Calculated properties

| crystal | symmetry | functional | E_f [eV per atom] |
|---|---|---|---|
| HgCd4Te5 | R3m | DFT-HSE06 | -0.53 |
| In2PbTe | I-42d, No. 122 | HSE06+D3 | -0.02 |
| Pb2Bi2Se5 | P-3m1 | r²SCAN+rVV10 | -0.54 |
| Sc2VIr5B2 | P4/mbm | DFT-r2SCAN | -0.86 |